tetragonal Ba6Rb2Sb5HO (I4/mcm) by r2SCAN+rVV10 => modulus of elasticity in shear 17.0 GPa, elastic modulus 42.4 GPa, transverse contraction ratio 0.25, density 4.93 g/cm³, bulk modulus of elasticity 27.5 GPa, universal elastic anisotropy (A_U) 0.15